Computed values

| compound | space group | system | method | typical O–O NN distance [Å] | typical d$_{NN}$(O→Sc) [Å] | typical d$_{NN}$(O→Al) [Å] | typical Sc–Sc NN distance [Å] | typical d$_{NN}$(Sc→Al) [Å] | typical Al–Al NN distance [Å] |
|---|---|---|---|---|---|---|---|---|---|
| cubic scandium trialuminide | Pm$\bar{3}$m, cubic | O atoms dispersed at random in the lattice interstices, 12.0 per 100 lattice sites | PBEsol | 2.94 | 2.12 | 1.83 | 4.03 | 2.85 | 2.84 |